First-principles data

We ran PET-OMAD-S (machine-learned potential) on trigonal ScAgSe2 (P-3m1) (+1.5% (0001) biaxial strain) and found that its E(ε) − E(0) is 2.969 meV per atom and its ⟨σ∥⟩ (tension positive) is 1.515 GPa. When cadmium telluride (under biaxial strain of +1.5% in the (001) plane, other dimensions fixed) is calculated with PET-OMAD-S+D3(BJ) (machine-learned potential), the E(ε) − E(0) is 4.133 meV per atom and the ⟨σ∥⟩ (tension positive) is 1.294 GPa.